Computed values

Al3CuNi (P3m1, #156), (11-20) facet, 4.1 Å film
functional: DFT-PBEsol
mean distance to the closest neighbouring atom: 2.424 angstrom
slab thickness between the outermost nuclei: 2.220 angstrom
closest atom–atom distance: 2.407 angstrom

MnFeTe2 (P-4m2), sheet, 2 layers
functional: rev-vdW-DF2
mean distance to the closest neighbouring atom: 2.572 angstrom
vertical distance between the top and bottom atoms: 10.10 angstrom
average interlayer distance d: 6.460 angstrom

rutile-type O2Ru, (100) facet, 8.9 Å film
functional: DFT-PBEsol
mean distance to the closest neighbouring atom: 1.911 angstrom
slab thickness between the outermost nuclei: 8.634 angstrom
closest atom–atom distance: 1.890 angstrom

B4Co2Mo (Immm, #71), (100) facet, 4.5 Å film
functional: DFT-PBE
mean distance to the closest neighbouring atom: 1.912 angstrom
slab thickness between the outermost nuclei: 3.040 angstrom
closest atom–atom distance: 1.734 angstrom

ThCr2Si2-type Co2P2Sr, (101) facet, 3.5 Å film
functional: DFT-PBEsol
mean distance to the closest neighbouring atom: 2.315 angstrom
slab thickness between the outermost nuclei: 2.408 angstrom
closest atom–atom distance: 2.127 angstrom

PtS3Se3Sn2 (Cm, #8), nanosheet, 2 layers
functional: r2SCAN+rVV10
mean distance to the closest neighbouring atom: 2.518 angstrom
vertical distance between the top and bottom atoms: 9.137 angstrom
average interlayer distance d: 5.941 angstrom

Cu2InAlO4 (P-3m1), (11-20) surface, 6.1 Å film
functional: DFT-PBEsol
mean distance to the closest neighbouring atom: 1.849 angstrom
slab thickness between the outermost nuclei: 5.080 angstrom
closest atom–atom distance: 1.804 angstrom

BiSbSeTe2 (Cm, #8), (010) facet, 6.4 Å film
functional: DFT-PBEsol
mean distance to the closest neighbouring atom: 2.764 angstrom
slab thickness between the outermost nuclei: 4.874 angstrom
closest atom–atom distance: 2.514 angstrom

χ-Co3W, (0001) facet, 8.1 Å film
functional: DFT-PBEsol
mean distance to the closest neighbouring atom: 2.435 angstrom
slab thickness between the outermost nuclei: 6.054 angstrom
closest atom–atom distance: 2.428 angstrom

Mg3Au (P63/mmc), (0001) surface, 12.9 Å film
functional: DFT-PBE
mean distance to the closest neighbouring atom: 2.771 angstrom
slab thickness between the outermost nuclei: 11.32 angstrom
closest atom–atom distance: 2.712 angstrom

BiSbSTe2 (R3m), sheet, 1 layer
functional: PBE+D3(BJ)
mean distance to the closest neighbouring atom: 2.963 angstrom
vertical distance between the top and bottom atoms: 6.969 angstrom
a: 4.174 angstrom

TiCo3, (111) film, about 8 Å thick, with Al for the outermost Co
functional: DFT-PBEsol
mean distance to the closest neighbouring atom: 2.397 angstrom
vertical distance between the top and bottom atoms: 6.720 angstrom
nearest-neighbor distance between a substituted site and the rest of the film: 2.560 angstrom